DFT results

* amorphous 10:1:1 indium-gallium-zinc oxide, O atom (of those within 4 Å) whose 1s level changes most at an O vacancy (charge 0): r2SCAN with a full core hole (remark: such values missed their lab check; a learned potential made the glass; some sites may ionize in a larger cell; some sites aren't minima in HSE06; some sites include a lasting rearrangement of the glass) 1σ scatter of the O K-edge XAS center-of-gravity shift over 26 sites 0.24 eV, average shift in the center of gravity of the O K-edge absorption relative to the same atom without the defect (4 sites with 2 In and 1 Ga nearest neighbors) 0.04 eV, centroid shift of the O K-edge X-ray absorption, same atom with versus without the defect, mean over 6 sites bonded to 3 In -0.09 eV, centroid shift of the O K-edge X-ray absorption, same atom with versus without the defect, mean over 8 sites bonded to 4 In -0.17 eV